Calculated properties

## amorphous HfO2 film surface with an areal OH density of 6.7/nm², reaction MoOF4 → MoOF3* + F*, 1.19 nm² periodic slab model
HSE06-D3(BJ)//r2SCAN+rVV10 results
remark: r2SCAN+rVV10 missed its lab check on barriers; a higher saddle may lie on the way; includes a rearrangement of the surface; one patch of a glass that a learned potential made; other bonds change too; the adsorbed molecule has a nearly broken bond
E_a from the adsorbed state: 0.74 eV

## CH3CHI + H channel of gas-phase C2H5I dissociation, parent molecule: iodoethane
r2SCAN-D4//ωB97X-D3(BJ) results
remark: not checked against measurements
ΔE_diss(0 K): 3.93 eV

## diamond cubic Si, Cr_i–Ge_Si, charge +1, spin 5/2, about C2v symmetry, nucleus: Ge with 4 Si at 2.39 to 2.47 Å and 1 Cr at 2.78 Å, part of the defect, 2.78 Å from the atom with the most spin
r2SCAN on HSE06 geometries results
remark: the isotropic part lacks core polarization
isotropic ⁷³Ge hyperfine constant: 0.09 MHz
⁷³Ge anisotropic hf coupling A_aniso (A∥ = A_iso + 2A_aniso): -0.79 MHz

## [Ir(OH)4(H2O)2]⁻ dissolved in water, octahedral, S = 0
ωB97M-V/SMD//B3LYP-D4 with no outer waters results
minimum Ir–OH Wiberg bond order: 0.43
maximum iridium–hydroxide bond order (Wiberg): 0.53
Wiberg bond order between Ir and coordinated water: 0.27

## amorphous In-Ga-Zn oxide (In:Ga:Zn = 4:1:1), Ga atom (bonded to 4 O; to 5 O without the defect; 2.35 Å from the defect) at an O vacancy holding two H (charge 0; as two H on metals; the missing O was bonded to 3 In and 1 Ga; nearest metals In at 2.2 Å, In at 2.2 Å, In at 2.2 Å, Ga at 2.3 Å and In at 3.1 Å)
r²SCAN results
remark: not checked against measurements; a learned potential made the glass; with the core hole its sign may differ
initial-state Ga 1s core-level binding energy shift relative to the Ga average in the defect-free film: 0.16 eV
initial-state Ga 1s core-level binding energy shift relative to the same atom in the defect-free structure: 0.25 eV

## the gas-phase reaction P(CF3)3 → P(CF3)2 + CF3
ωB97M(2)//PBE0-D3(BJ) results
reaction enthalpy for bond cleavage at 298 K: 294.3 kJ mol⁻¹

## clean TiN(100), C atom (bonded to 3 H and C; one of 2 alike) of intact adsorbed AlMe2(OiPr), coverage = 0.86/nm2
PBEsol ΔSCF on r2SCAN+rVV10 geometries results
remark: its lab check passed, but had no case like this; the hole is probably overscreened in this small cell
E_B(C 1s) (E_F = 0, calibrated to one experimental line): 285.85 eV

## Zn/W co-substituted wurtzite GaN with cation-site fractions of 6.25% Zn and 2.08% W, zero pressure, one Ga44Zn3WN48 SQS, single-domain state
HSE results
remark: not checked against measurements
elastic stiffness C11: 351 GPa
elastic stiffness C12: 131 GPa
elastic stiffness C13: 96 GPa
elastic stiffness C33: 370 GPa
elastic stiffness C44: 94 GPa

## Ru(0001) surface with an adatom, reaction Ru* + 2 HCl(g) + 3 CO(g) → RuCl2(CO)3(g) + H2(g) at the added Ru atom (originally bonded to 3 Ru), in-plane supercell area: 1.57 nm2
r2SCAN+rVV10 results
remark: not checked against measurements
overall reaction energy per atom removed: -4.16 eV

## gas-phase dissociative ionization e⁻ + ZrCp → Zr⁺ + Cp + 2 e⁻
B2GP-PLYP-D3(BJ)//ωB97X-D3(BJ) results
remark: not checked against measurements; a ground state's spin is unsure; an atom's spin-orbit lowering may be too small
0 K thermochemical threshold energy: 10.61 eV

## polar Pca2₁ phase of Hf0.5Zr0.5O2 with 9.38 cat.% Ge, σ = 0, Zr15Hf14Ge3O64 SQS (one configuration), homogeneous P reversal through Pbcm, O anions traversing the metal planes
GGA-PBEsol results
remark: not checked against measurements
ferroelectric switching barrier: 170.1 meV per formula unit
energy difference between the reversed and initial states at fixed dopant positions: -1.1 meV per formula unit
½ΔP on switching, c-axis component: 81.0 μC/cm2

## gaseous SnHCl, name: chlorohydridotin
ωB97M-V without VV10//ωB97X-D3(BJ) results
remark: not checked against measurements
static electronic polarizability (α_xx + α_yy + α_zz)/3: 8.72 Å³

## HCN_ads on tungsten (110)
r2SCAN+rVV10//rev-vdW-DF2 results
remark: the same calculation in rev-vdW-DF2 missed its lab check on binding energies
ΔG of adsorption at 200 °C and a pressure of 10 Pa, harmonic adsorbate model: -2.80 eV
ΔG of adsorption at 300 °C and a pressure of 10 Pa, harmonic adsorbate model: -2.54 eV
ΔG of adsorption at 400 °C and a pressure of 10 Pa, harmonic adsorbate model: -2.28 eV

## a free-standing (100) film of 8 cation layers cut from rutile (P42/mnm) TiO2, bare
r2SCAN+rVV10 results
remark: not checked against measurements
separation of cation layers 1 and 2 (layer 1 outermost, mean of the two faces): 2.239 Å
separation of cation layers 2 and 3 (layer 1 outermost, mean of the two faces): 2.335 Å
separation of cation layers 3 and 4 (layer 1 outermost, mean of the two faces): 2.273 Å
separation of cation layers 4 and 5 (layer 1 outermost, mean of the two faces): 2.315 Å

## bare α-Al2O3(0001), surface Al atom (bonded to 3 O, and to C of the adsorbate; 0.2 Å above the adsorbate-free surface's top heavy atom) beside intact adsorbed CO, coverage 0.73 per nm²
PBEsol ΔSCF on r2SCAN+rVV10 geometries results
Al 2p3/2 chemical shift referenced to the substrate's own Al 2p3/2 line: 0.19 eV

## gaseous Hf(NHMe)3, name: tris(methylamido)hafnium
ωB97M-V//ωB97X-D3(BJ) results
remark: not checked against measurements
adiabatic ionisation potential (AIP): 5.41 eV

## the gas-phase dissociation BiCl2 → BiCl + Cl
B2GP-PLYP-D3(BJ)//ωB97X-D3(BJ) results
remark: not checked against measurements
ΔE_diss(0 K): 2.71 eV

## EtOH adsorbed on bare wurtzite ZnO(10-10), non-dissociative adsorption, θ = 0.75 nm⁻²
r2SCAN+rVV10 results
adsorption energy E_ads (negative = exothermic): -1.57 eV

## alpha-Ge, Ni_Ge center, overall spin moment 1 μB when the defect charge is -1, 2 μB when it is -2
HSE results
remark: the spin is unsure; such values missed their lab check
energy released on relaxing charge state -1 from the equilibrium geometry of charge state -2 to its own: 0.06 eV
Huang–Rhys factor S for relaxation in charge state -1 from the geometry of charge state -2: 5.7
effective phonon frequency ħΩ for charge state -1 in the -1/-2 configuration coordinate diagram: 11 meV
energy released on relaxing charge state -2 from the equilibrium geometry of charge state -1 to its own: 0.07 eV
Huang–Rhys factor S for relaxation in charge state -2 from the geometry of charge state -1: 6.7
effective phonon frequency ħΩ for charge state -2 in the -1/-2 configuration coordinate diagram: 11 meV

## gas-phase reaction Zn(CF3)Cl → Zn(CF3) + Cl
a collision-limit estimate on ωB97M(2)//PBE0-D3(BJ) results
remark: not checked against measurements
log10 of the upper limit to the high-pressure-limit rate constant (s⁻¹) at 200 °C: -31.5
log10 of the upper limit to the high-pressure-limit rate constant (s⁻¹) at 300 °C: -23.0
log10 of the upper limit to the high-pressure-limit rate constant (s⁻¹) at 400 °C: -17.0

## isolated neutral H–Na diatomic system, energies in the center-of-mass system, collision at zero impact parameter, lowest state found
scalar-relativistic ωB97M-V results
remark: not checked against measurements
turning-point distance for a collision energy of 1 eV: 1.169 Å
turning-point distance for a collision energy of 3 eV: 1.041 Å
turning-point distance for a collision energy of 10 eV: 0.788 Å
turning-point distance for a collision energy of 30 eV: 0.518 Å
turning-point distance for a collision energy of 100 eV: 0.3234 Å
turning-point distance for a collision energy of 300 eV: 0.1961 Å

## clean Si0.5Ge0.5(001)-2×1, band of the Si-Ge stretch of GeH3 bonded to Si (mixed with the motion of the slab's own bonds; one mode per cell) at the reacting site after the step GeH4(g) → GeH3* + H* (at the two atoms of one dimer (bare Si and bare Si)), slab model with a cell area of 2.5 nm²
rev-vdW-DF2 results
remark: the product may have lower forms
harmonic frequency ω: 403 cm^-1

## H2* + O* → OH* + H* on Mo(111)
r2SCAN+rVV10//rev-vdW-DF2 results
remark: not checked against measurements
reaction energy with each species adsorbed separately: -0.41 eV

## hexagonal TaSi2 (P6_222), Cl_Si center
RPBE + defect scattering theory results
remark: not checked against measurements
average residual resistivity per at.% over crystal directions, dilute limit: 50.4 μΩ cm per at.%

## zinc-blende CdS, Zr_Cd center
HSE results
remark: a further charge may be stable
most positive thermodynamically stable charge state: 2 e
lowest stable charge state q: 0.00 e

## an intermediate of the gas-phase oxidative addition Ru(C6H6) + H2 → RuH2(C6H6), triplet, with both the old and the new bonds
r2SCAN-D4//ωB97X-D3(BJ) (ωB97X-V for some structures) results
remark: not checked against measurements
enthalpy relative to the separated reactants at 298 K: -98.9 kJ mol⁻¹

## As-site-doped InAs (F-43m) with 5.6×10²⁰ Te atoms per cm³ (3.12% of that sublattice), periodically repeated neutral impurity, at the pure host's r2SCAN+rVV10 lattice constants, SOC not included
HSE06 on r2SCAN geometries results
remark: this method missed its lab check
calculated band gap change of the undoped host at the same electron concentration in a jellium background: -0.036 eV

## Mg/V co-substituted wurtzite AlN with cation-site fractions of 4.17% Mg and 2.08% V, σ = 0, Al45Mg2VN48 SQS (one configuration), homogeneous P reversal, wurtzite → h-BN-like → inverted wurtzite
GGA-PBEsol results
remark: the same calculation in r2SCAN+rVV10 missed its lab check; real films switch at far lower fields
intrinsic switching field from the maximum slope of the energy path, forward: 24.4 MV/cm
intrinsic E_c from the steepest slope of the path (backward): 24.3 MV/cm

## monoclinic InGaZnO4 (P2/m), V_Zn center, Ga and Zn ordered in rows, charge +1, spin 1/2, about C1 symmetry, nucleus: O with 1 O at 1.32 Å and 1 In at 2.37 Å, part of the defect and with the most spin
HSE results
remark: the state is in doubt
principal component of A(¹⁷O) with the smallest absolute value: 43.3 MHz
intermediate-magnitude principal value of the ¹⁷O hyperfine tensor: 45.7 MHz
oxygen-17 hyperfine interaction tensor eigenvalue farthest from zero: -254 MHz
core-polarization contribution to the ¹⁷O isotropic hyperfine coupling constant: 82.2 MHz

## cleavage of the Ge–Ge bond in GeH(GeH3)F-GeH3 (Ge cluster model) by F⁻ in aqueous solution, 1 M etchant, 3 more waters treated explicitly, associative channel
ωB97M-V/C-PCM//B3LYP-D4 results
remark: this method missed its lab check; a structure keeps a stray imaginary mode
relative free energy of the bond-cleaved second intermediate bearing a new group on its center (25 °C, sum of isolated reactants set to zero): 106.2 kJ mol⁻¹

## amorphous Ga-Zn oxide (Ga:Zn = 1:1), Zn atom (with a share of the trapped electrons; neighbours O at 2.02, 2.03 and 2.47 Å; nearest metal Zn at 2.41 Å; 2.78 Å from the defect) at interstitial H (charge -1; as a hydroxyl; nearest metals Ga at 2.5 Å, Ga at 2.5 Å, Zn at 2.5 Å, Zn at 2.6 Å and Zn at 2.8 Å)
HSE06 on r2SCAN geometries results
remark: such values missed their lab check; a learned potential made the glass; metals trap two of the electrons, and in HSE06 such forms are almost never as stable as charge +1; the sign means little, as η is near 1
⁶⁷Zn quadrupole coupling constant (C_Q): -34.1 MHz
asymmetry parameter η of the electric field gradient tensor: 0.89

## amorphous mixed oxide of indium, gallium and zinc in the atomic proportions 3:1:1, O atom (bonded to 1 In and 3 Zn; to 1 In and 2 Zn without the defect; 2.68 Å from the defect) at interstitial H (charge +1; as a hydroxyl; nearest metals Zn at 2.5 Å, In at 2.7 Å, Zn at 2.7 Å, In at 2.8 Å and Zn at 2.8 Å)
HSE06 on r2SCAN geometries results
remark: such values missed their lab check; a learned potential made the glass
¹⁷O quadrupole coupling constant (C_Q): 4.94 MHz